Calculated properties

According to r2SCAN+rVV10, an MFM capacitor at V = 0 (film: Pca21 Hf₀.₅Zr₀.₅O₂ (001), both electrodes: Pd (111)) (8 cation planes thick, ordered alloy, fcc Pd strained to fit the film, abrupt single-domain model, polarization counted from cubic fluorite) (remark: not checked against measurements; the electrode is strained by up to 5.4%) has an electric field in the film perpendicular to the interfaces (positive in the polarisation direction) of 1.9 MV/cm.